Simulation summary

## InAlP2, P-4m2 phase, with 6.25% of P replaced by Ge (1.4 × 10^21 cm^-3), periodically doped ordered alloy, neutral impurities, r2SCAN cell parameters from before doping, excluding SOC
r2SCAN meta-GGA results
remark: not checked against measurements
CBM weight on Ge: 1.3 %
CBM exchange splitting ΔE_ex (minority − majority): 0.005 eV

## restructured bare β-Si3N4(0001) surface, one impact of a neutral 25 eV Br atom, incidence ⊥ surface, N 1.78 Å off the incident axis at depth 0.8 Å, Si 0.46 Å off it at depth 1.9 Å, slab T = 0 K, depth from the top host atom (+ below, − above)
r²SCAN molecular dynamics results
remark: one trajectory, not a mean
instantaneous separation r between the projectile and its nearest neighbour at 1.2 fs: 3.56 Å
instantaneous separation r between the projectile and its nearest neighbour at 9.2 fs: 3.03 Å
instantaneous separation r between the projectile and its nearest neighbour at 17.2 fs: 2.55 Å
instantaneous separation r between the projectile and its nearest neighbour at 25.2 fs: 2.16 Å
instantaneous separation r between the projectile and its nearest neighbour at 34.8 fs: 1.75 Å
instantaneous separation r between the projectile and its nearest neighbour at 37.4 fs: 1.69 Å

## α-bismuth selenide, K_Bi defect
HSE06 hybrid DFT results
remark: spin-orbit coupling matters here, and is left out; this method missed its lab check
E(0/2−) - E_VBM: 0.22 eV
E_CBM - E(0/2−): 0.61 eV

## gaseous GeF3Cl, name: chlorotrifluorogermane
binary-encounter-Bethe (BEB) theory on G0W0 levels//ωB97X-D3(BJ) results
remark: not checked against measurements
electron-impact ionisation rate coefficient for Maxwellian electrons at kT = 2 eV: 3.6e-17 m³/s
electron-impact ionisation rate coefficient for Maxwellian electrons at kT = 3 eV: 5.5e-16 m³/s
electron-impact ionisation rate coefficient for Maxwellian electrons at kT = 5 eV: 5.7e-15 m³/s
electron-impact ionisation rate coefficient for Maxwellian electrons at kT = 10 eV: 4.2e-14 m³/s

## 4H-silicon carbide, Cl_C–Al_Si, 4H polytype, charge 0, on the Si site with 4 C at 1.89 to 1.90 Å and the C site with 4 Si at 1.88 to 1.90 Å, atom: Cl with 3 Si at 2.23 to 2.60 Å and 1 Al at 2.28 Å, part of the defect
HSE06 ΔSCF on r²SCAN geometries results
remark: such values missed their lab check, which had only other elements
Cl 2p core-level binding energy shift relative to substitutional Cl on the C site in charge state +3: -1.64 eV

## iridium monosilicide in Pnma, Ca_Ir defect
r2SCAN meta-GGA results
q_Bader(Ca): 1.25 e
Ca site moment, m(Ca): 0 μB
relaxation volume: 13.5 Å^3
d_min(Ca-Si): 2.69 Å
d_min(Ca-Ir): 2.80 Å

## product complex of the vapor-phase ligand redistribution RuCl4 + Al(C2H5)3 → Ru(C2H5)Cl3 + Al(C2H5)2Cl, multiplicity: singlet
ωB97X-D3(BJ) results
ruthenium–carbon interatomic distance for the additional bond joining the reactants: 2.32 Å
Ru-C Mayer bond order (extra bond between the reactants): 0.29
ruthenium–hydrogen interatomic distance for the additional bond joining the reactants: 1.85 Å
Ru-H Mayer bond order (extra bond between the reactants): 0.26
chlorine–aluminum interatomic distance for the additional bond joining the reactants: 2.32 Å
Cl-Al Mayer bond order (extra bond between the reactants): 0.55

## (110)-oriented silicon with hydrogen surface termination outside the reaction site, band of the Si-H stretch of SiH bonded to three Si (2 modes per cell) at the reacting site after the step PH3(g) → PH2* + H* (at two bonded surface atoms (bare Ge and bare Ge)), cell covering 1.3 square nanometres
DFT (PBEsol) results
remark: not checked against measurements; the product may have lower forms; rough, from few k-points
sum of the two in-plane components of the infrared intensity per cell: 130 km/mol

## 2H-aluminum nitride, Ca_Al–B_Al, charge 0, Cs symmetry, local vibrational mode: the highest of 2, mainly a stretch of N-B
r2SCAN meta-GGA results
fractional contribution of the defect's boron atom to the kinetic energy of the mode: 0.59
normalized kinetic energy distribution (KED) weight in the mode for a neighboring N atom 1.44 Å away from the defect's B: 0.37
inclination to the c axis of the motion of the boron atom in the defect: 8 deg

## amorphous In-Zn oxide (In:Zn = 1:3), Zn atom (bonded to 4 O; 1.95 Å from the defect) at an O vacancy (charge +2; the missing O was bonded to 1 In and 4 Zn; nearest metals Zn at 2.0 Å, Zn at 2.1 Å, Zn at 2.3 Å, In at 2.4 Å and Zn at 3.0 Å)
HSE06 on r²SCAN geometries results
remark: such values missed their lab check; a learned potential made the glass; includes a lasting rearrangement of the glass
zinc-67 quadrupolar coupling C_Q: -21.4 MHz

## amorphous indium hafnium zinc oxide (In:Hf:Zn = 3:1:2 in atomic ratio) with interstitial hydrogen, mean across sites
HISS + transition-state theory with r²SCAN prefactors results
remark: a learned potential made the glass; not checked against measurements; leaves out hops that are too fast for the theory, which lowers the mean
log10(k/s⁻¹) for the lowest-barrier proton transfer between O atoms at 400 °C, q = +1: 8.2

## interstitial O near the SiO2/Si0.75Ge0.25(001) interface, with the Si0.75Ge0.25 strained to Si, 2.4 Å inside a-SiO2 from interface 1, Si coordination number 2 (q = 0) and 2 (q = -2)
HSE06 hybrid DFT results
remark: one site in one model; the defect moves or rebonds away from this site
total spin magnetic moment (q = 0): 0.00 μB
distance from the O atom to its nearest bonded neighbor, Si, in the 0 charge state: 1.614 Å
IAO charge of the O atom, charge state 0: -0.93 e

## reaction NiCp(NO)* + H* → Ni(NO)* + CpH* on Si-terminated NiSi2(111) precovered with 7.8 H per nm², 1.15 nm² of surface per periodic cell
optB88-vdW//rev-vdW-DF2 results
remark: the same calculation in rev-vdW-DF2 missed its lab check on clean surfaces' barriers; the layer rearranges into a higher form than its reference, and a lower one may exist; the surface itself rearranges; DFT didn't follow the whole path
transition-state energy relative to the separately adsorbed reactants: 0.68 eV

## freestanding (001)-oriented rutile TiO2 (P42/mnm) film 10 cation layers thick, 2×2 supercell, 8 HF adsorbed on each surface per 84 Å² cell
PBEsol on r²SCAN+rVV10 geometries results
remark: not checked against measurements; these methods wrongly put other TiO2 phases below rutile
energy with respect to bulk rutile (P42/mnm) and gas-phase HF at 0 K: -266.4 meV per cation

## surface reaction cyclo[CCH(O)CHCHCH](ads) → cyclo[C(O)CCHCHCH](ads) + H(ads) on Cu(111)
optB88-vdW//rev-vdW-DF2 results
remark: not checked against measurements
energy of reaction with all species adsorbed separately: -0.12 eV

## the aqueous reaction CH3C(O)OOH + Si(OH)3(Ge(GeH3)3) → CH3COOH + Si(OH)3(OGe(GeH3)3), undissociated molecules at 1 mol/L in pure water, no explicit solvent
ωB97M-V/SMD//B3LYP-D4 results
remark: checked against only a few measurements
reaction Gibbs energy Δ_rG at 25 °C: -454.4 kJ mol⁻¹
reaction energy (electronic, no ZPE or thermal corrections): -461.3 kJ mol⁻¹

## amorphous-phase Ga2O3, O atom (bonded to 3 Ga; 2.63 Å from the defect) at an O vacancy (charge +2; the missing O was bonded to 3 Ga; nearest metals Ga at 2.1 Å, Ga at 2.1 Å, Ga at 2.2 Å, Ga at 3.1 Å and Ga at 3.1 Å)
HSE06 on r²SCAN geometries results
remark: such values missed their lab check; a learned potential made the glass
oxygen-17 quadrupolar coupling C_Q: 6.83 MHz

## amorphous Ga-Zn oxide (Ga:Zn = 2:1), O atom (bonded to 3 Ga; 2.55 Å from the defect) at an O vacancy (charge 0; the missing O was bonded to 2 Ga and 1 Zn; nearest metals Ga at 1.6 Å, Zn at 1.8 Å, Ga at 2.3 Å, Ga at 2.5 Å and Zn at 3.4 Å)
LAK on r²SCAN geometries results
remark: such values missed their lab check; a learned potential made the glass
oxygen-17 quadrupolar coupling C_Q: 5.30 MHz

## clean TiN(100) surface, one impact of a neutral 15 eV Ar atom, 0° off normal, aimed 0.1 Å from the center of the most open top-layer hollow, initial line of flight 1.40 and 1.58 Å from two top N atoms, T_sub = 0 K, depth w.r.t. the uppermost host atom (+ below, − above)
r²SCAN molecular dynamics results
remark: one trajectory, not a mean
projectile kinetic energy E_k at time 1.3 fs: 15.03 eV
projectile kinetic energy E_k at time 8.9 fs: 14.99 eV
projectile kinetic energy E_k at time 16.6 fs: 14.69 eV
projectile kinetic energy E_k at time 24.4 fs: 13.02 eV
projectile kinetic energy E_k at time 33.4 fs: 6.88 eV
projectile kinetic energy E_k at time 38.3 fs: 3.00 eV

## interface of SiO2 on Si0.5Ge0.5(001) (strained to match Si) with a nearby Si dangling bond whose three back bonds go to Ge, O and Si, 0.7 Å into the Si0.5Ge0.5 from interface 2, total charge 0, reaction: Si-H + H2O → Si-OH + H2
HISS results
remark: one path at one site in one model; the bonds that change differ from those named; an end point may not be fully relaxed; not checked against measurements
forward reaction barrier: 1.76 eV
reverse energy barrier: 1.64 eV
reaction energy (negative = exothermic): 0.12 eV

## reaction Ir(C2H4)2(Cp)* → Ir(C2H4)2* + (Cp)* on Ir(111) precovered with 5.6 CO per nm², 1.61 nm² of surface per periodic cell
harmonic transition-state theory on optB88-vdW//rev-vdW-DF2 results
remark: the same calculation in rev-vdW-DF2 missed its lab check on clean surfaces' barriers; DFT didn't follow the whole path; may be too fast, as any rise to the separated fragments isn't counted
log10 of the forward rate coefficient in s⁻¹ at 200 °C: 2.3
log10 of the forward rate coefficient in s⁻¹ at 300 °C: 3.9
log10 of the forward rate coefficient in s⁻¹ at 400 °C: 5.0

## reaction Rh(C2H4)2(Cp)* → Rh(C2H4)(Cp)* + C2H4* on Rh(111) precovered with 5.1 O per nm², 1.57 nm² of surface per periodic cell
rev-vdW-DF2 results
remark: this method missed its lab check on clean surfaces' barriers; only an estimate, as no saddle converged
activation energy (E_a) relative to the adsorbed reactant state: 1.47 eV
transition-state energy relative to that on the clean surface, both referenced to the gas phase: -0.02 eV

## fluorinated (110)-oriented rutile SnO2 with a surface fluorine concentration of 9.3 atoms nm⁻², reaction Sn* + 4 F* + 2 SiBr4(g) → Sn vacancy + SnF2Br2(g) + 2 SiFBr3(g) at a top Sn atom (originally bonded to 5 O and 1 F), simulation cell with a 1.29 nm² cross-section parallel to the surface
RPBE//r²SCAN+rVV10 results
remark: r2SCAN+rVV10 missed its lab check on which materials etch; sensitive to the slab's thickness
overall energy of reaction per atom etched: 0.64 eV

## NbP in I41md, free-standing 0.66 nm thick (112) film, 6 atomic layers, unlike faces with the top one Nb-terminated, with 3.4 O atoms/nm² adsorbed in an ordered layer on the top face, 300 K, current along [1-10]
RPBE on rescaled r²SCAN geometries results
remark: not checked against measurements
ballistic conductance normalised to width: 1.98 G₀/nm
area-specific ballistic conductance G_bal/A: 0.232 ×10¹⁵ S/m²
Sharvin conductance per unit area relative to the bulk value: 3.39
σ/σ_bulk in the constant relaxation time approximation with τ = τ_bulk: 1.17

## monoclinic zirconia in P2_1/c, Y_Zr–F_O, charge -1, spin 1/2, on the O site with 3 Zr at a mean 2.09 Å, about C1 symmetry, nucleus: F with 2 Zr at 2.18 to 2.24 Å, 1 Y at 2.24 Å and 1 O at 2.51 Å, part of the defect, 2.18 Å from the atom with the most spin
r²SCAN on HSE06 geometries results
remark: in a test radical the isotropic part was over 25% off the all-electron value
¹⁹F isotropic hyperfine interaction A_iso: 11.1 MHz
¹⁹F axial hyperfine parameter (A∥ − a_iso)/2: 6.97 MHz

## niobium trialuminide in I4/mmm, K_Al defect, most stable of the symmetry-inequivalent sites
RPBE on r²SCAN geometries results
remark: not checked against measurements
K impurity formation energy, referenced to bulk K and bulk Al: 5.47 eV

## amorphous oxide of Ga and Zn in the atomic ratio 5:1, O atom (bonded to 2 Ga and 1 Zn; 3.98 Å from the defect) at interstitial H (charge -1; as H on metal; nearest metals Zn at 1.7 Å, Ga at 1.7 Å, Zn at 2.5 Å, Ga at 2.9 Å and Ga at 3.1 Å)
LAK on r²SCAN geometries results
remark: such values missed their lab check; a learned potential made the glass; usually not the lowest form at this charge
oxygen-17 quadrupolar coupling C_Q: 5.76 MHz

## amorphous multicomponent oxide with In, Ga and Zn cations in a mole ratio of 2:1:3, Zn atom (bonded to 4 O; 3.73 Å from the defect) (the lower in coupling of 2 such) at interstitial H (charge -1; as H on metal; nearest metals Ga at 1.6 Å, In at 1.9 Å, Zn at 2.7 Å, Zn at 3.0 Å and Ga at 3.2 Å)
HSE06 on r²SCAN geometries results
remark: such values missed their lab check; a learned potential made the glass; usually not the lowest form at this charge; the sign means little, as η is near 1
zinc-67 quadrupolar coupling C_Q: -26.8 MHz

## pristine Mo(110), surface Mo atom (bonded to 10 Mo, and to I of the adsorbate; level with the adsorbate-free surface's top heavy atom; one of 6 alike) beside intact adsorbed TiI4, surface concentration Γ = 0.89 nm⁻²
r²SCAN+rVV10 results
remark: partly dissociated, with a bond stretched by over 18%; at best metastable, as a reacted form is lower
min. Mo-Mo bond distance: 2.67 Å
largest bond length d(Mo–Mo): 3.16 Å
molybdenum–iodine bond distance to the adsorbate: 2.92 Å

## unpassivated θ-TaN(0001), Ta-terminated, ordered monolayer of the amine C8H19N (R-NH2 → RNH2*, R = octyl), 3.84 molecules/nm², 2 per cell
r²SCAN+rVV10 on rev-vdW-DF2 geometries results
remark: this kind of calculation missed its lab check; such changes were mostly too negative
Φ_coated − Φ_uncoated: -2.72 eV

## amorphous multicomponent oxide with In, Ga and Zn cations in a mole ratio of 5:1:6, Zn atom (bonded to 4 O; 2.27 Å from the defect) at interstitial H (charge -1; as a hydroxyl; nearest metals Zn at 2.3 Å, Zn at 2.4 Å, Zn at 2.5 Å, In at 2.9 Å and Zn at 2.9 Å)
r2SCAN meta-GGA results
remark: such values missed their lab check; a learned potential made the glass; it may ionize in a larger cell; metals trap two of the electrons, and in HSE06 such forms are almost never as stable as charge +1; includes a lasting rearrangement of the glass
zinc-67 quadrupolar coupling C_Q: 8.3 MHz
quadrupolar asymmetry parameter η_Q: 0.32

## a single Os adatom on Pd(111)
DFT (PBEsol) results
remark: the same calculation in r2SCAN+rVV10 missed its lab check on metal adatoms; functionals disagree on its spin
atomic adsorption energy with respect to the isolated atom (negative means binding): -5.395 eV